Computed values

Calculations on a (11-20)-oriented surface of rhombohedral RuIr (R-3m, No. 166) (8.0-Å-thick slab) with rev-vdW-DF2 (remark: doubtful) yield an average DOS within approximately ±0.2 eV of the Fermi level of 1.270 states/eV per atom. Calculations on the (110) surface of PtCuO2 (Pmna) (9.9 Å film) with PBE yield an average DOS within approximately ±0.2 eV of the Fermi level of 0.608 states/eV per atom. Calculations on a (0001)-cut slab of Al3Ni2 (slab thickness of about 10 Å) with PBEsol yield an average DOS within approximately ±0.2 eV of the Fermi level of 0.256 states/eV per atom. With optB88-vdW, we obtain for a (110)-oriented surface of tetragonal Ti4AgCu (P4/mmm, No. 123) (4.1-Å-thick slab) an average DOS within approximately ±0.2 eV of the Fermi level of 1.611 states/eV per atom.